Computed values

## α-quartz SiO2 (space group P3221), Zr on Si's site next to interstitial F, charge 0, spin 1/2, about C1 symmetry, nucleus: O with 2 Si at 1.61 Å, 2.42 Å from the atom with the most spin
PBEsol on HSE06 geometries results
isotropic ¹⁷O hyperfine constant A<sub>iso</sub>: -4.37 MHz
electron–nuclear dipolar coupling constant T for ¹⁷O (A∥ = A<sub>iso</sub> + 2T): -12.7 MHz
¹⁷O quadrupole coupling constant: -3.91 MHz
atomic spin population (Voronoi partitioning): 0.074 electrons